According to r2SCAN+rVV10, the (110) surface plane of CdHg2MgS4 in I-42m (terminated by Hg2S2 over MgCdS2, from the bulk band edges) has a CBM depth below vacuum of 5.33 eV. At the r2SCAN level, the (11-20) surface plane of delafossite CuO2Sc in R-3m (terminated by CuO2Sc over CuO2Sc, from the bulk band edges) shows a CBM depth below vacuum of 1.73 eV. According to HSE06, the (111) surface plane of H6K2O10SeTe in C2/c (terminated by KH2 over K, from the bulk band edges) has a CBM depth below vacuum of 1.87 eV. At the r2SCAN level, the (001) surface plane of O4TiZn2 in Imma (terminated by Ti2O4 over Zn, from the bulk band edges) shows a CBM depth below vacuum of 4.39 eV. According to r2SCAN+rVV10, the (116) surface plane of AlIn2Sb3 in I-4m2 (terminated by AlIn2Sb3 over AlIn2Sb3, from the bulk band edges) has a CBM depth below vacuum of 4.10 eV. At the HSE06 level, the (0001) surface plane of Cr2O12S3 in R-3 (terminated by Cr over 3 O, from the bulk band edges) shows a CBM depth below vacuum of 4.29 eV. According to HSE06, the (011) surface plane of Hf2N4Zr in Cmcm (terminated by N over N, Hf, N, Zr and Hf, from the bulk band edges) has a CBM depth below vacuum of 5.17 eV. At the HSE06 level, the (100) surface plane of Ba2InS5Y in Cmc2_1 (terminated by Ba2InS5Y over Ba2InS5Y, from the bulk band edges) shows a CBM depth below vacuum of 2.85 eV.